Calculations on triclinic Co2HTeO6 (P1, no. 1) with r2SCAN+U yield an effective mass of holes at an angle of 12° to [1−11] of 14 m0, an effective mass of holes at an angle of 16° to [110] of 25 m0 and an effective mass of holes at an angle of 13° to [1−1−1] of 34 m0.

Calculations on tetragonal BiSr2Cs2As (P4mm, no. 99) with r2SCAN+rVV10 yield a hole effective mass mh* in the (001) plane of 1.2 m0 and a hole effective mass along the c axis of 2.3 m0.

With r2SCAN+U, we obtain for monoclinic MnBa3Sb2O9 (C2/c, no. 15) a hole effective mass along [100] of 0.63 m0.

With DFT-r2SCAN, we obtain for tetragonal PuAg2LaO2Te2 (P4mm, no. 99) a hole effective mass mh* in the (001) plane of 20 m0 and a hole effective mass along the c axis of 13 m0.

With r2SCAN+U, we obtain for ludwigite Ni2MnO5B a hole effective mass along the c axis of 3.0 m0 and a mh* (∥ b) of 7.1 m0.

Calculations on tetragonal YbRb2Br4 (I4/mmm, no. 139) with r2SCAN+rVV10 yield a hole effective mass mh* in the (001) plane of 43 m0.

With r2SCAN+rVV10, we obtain for orthorhombic SnBr2 (Pnma, no. 62) a hole effective mass along the c axis of 1.0 m0, a hole effective mass along [100] of 1.4 m0 and a mh* (∥ b) of 1.9 m0.

With r2SCAN+rVV10, we obtain for rhombohedral GaIn2LaBr6 (R3, no. 146) a hole effective mass mh* in the (001) plane of 0.78 m0 and a hole effective mass along the c axis of 2.5 m0.

Calculations on orthorhombic ScAgBaS3 (Cmcm, no. 63) with DFT-r2SCAN yield a hole effective mass along [100] of 0.46 m0, a hole effective mass along the c axis of 1.1 m0 and a mh* (∥ b) of 2.4 m0.

Calculations on orthorhombic ScYO3 (Imma, no. 74) with DFT-r2SCAN yield a hole effective mass along [100] of 0.68 m0, a hole effective mass along the c axis of 1.8 m0 and a mh* (∥ b) of 2.9 m0.

Calculations on orthorhombic U2CrNaO8 (Cmmm, no. 65) with r2SCAN+U yield a hole effective mass along [100] of 1.9 m0, a mh* (∥ b) of 3.1 m0 and a hole effective mass along the c axis of 6.7 m0.

With DFT-r2SCAN, we obtain for monoclinic SnIn2Ag2S6 (C2/m, no. 12) a hole effective mass at 2° from the c axis of 0.46 m0, a mh* (∥ b) of 0.86 m0 and a hole mass 2° off the bc-plane normal of 0.90 m0.

With r2SCAN+rVV10, we obtain for C8H6BrCl3O (P-1) an effective mass of holes at an angle of 5° to [111] of 2.8 m0, a hole band mass in a direction inclined at 8° to [100] of 6.8 m0 and a hole mass mh at 25° off the b-axis of 44 m0.

With r2SCAN+rVV10, we obtain for orthorhombic BrF (P212121, no. 19) a hole effective mass along the c axis of 4.7 m0, a hole effective mass along [100] of 5.4 m0 and a mh* (∥ b) of 12 m0.

With r2SCAN+rVV10, we obtain for monoclinic CdSeHBr (C2/m, no. 12) a mh* (∥ b) of 0.34 m0, a hole effective mass at 12° from the c axis of 1.9 m0 and a hole mass 12° off the bc-plane normal of 3.1 m0.

With DFT-r2SCAN, we obtain for Na2BeF4 (P21/c) a mh* (∥ b) of 33 m0 and a hole effective mass at 11° from the c axis of 38 m0.

Calculations on orthorhombic Mo3GaS6 (Imm2, no. 44) with DFT-r2SCAN yield a hole effective mass along the c axis of 7.6 m0, a hole effective mass along [100] of 9.7 m0 and a mh* (∥ b) of 24 m0.

With r2SCAN+U, we obtain for triclinic Co2Sr2O5 (P1, no. 1) an effective mass of holes at an angle of 5° to [110] of 4.0 m0, an effective mass of holes at an angle of 10° to [1−10] of 5.3 m0 and an effective hole mass along a direction tilted 9° from the normal to the a–b plane of 11 m0.

With r2SCAN+rVV10, we obtain for trigonal Dy2GeBr2 (P-3m1, no. 164) a hole effective mass mh* in the (001) plane of 0.71 m0 and a hole effective mass along the c axis of 16 m0.

Calculations on orthorhombic MnLiO4 (Cmcm, no. 63) with DFT-r2SCAN yield a hole effective mass along [100] of 1.4 m0, a mh* (∥ b) of 2.9 m0 and a hole effective mass along the c axis of 8.8 m0.

Calculations on C15H18N2O (P1) with r2SCAN+rVV10 yield a hole effective mass along [100] of 1.9 m0.

With r2SCAN+rVV10, we obtain for triclinic C12H12N2O8U (P-1, no. 2) an effective mass of holes at an angle of 8° to [111] of 3.2 m0, a hole band mass in a direction inclined at 3° to [100] of 4.5 m0 and an effective mass of holes at an angle of 17° to [01−1] of 22 m0.

With r2SCAN+U, we obtain for monoclinic double perovskite MnSr2TeO6 a mh* (∥ b) of 0.64 m0 and a hole effective mass along [100] of 0.74 m0.

Calculations on monoclinic MnLiCsCl4 (P21/m, no. 11) with r2SCAN+U+rVV10 yield a mh* (∥ b) of 0.97 m0 and a hole effective mass along [100] of 25 m0.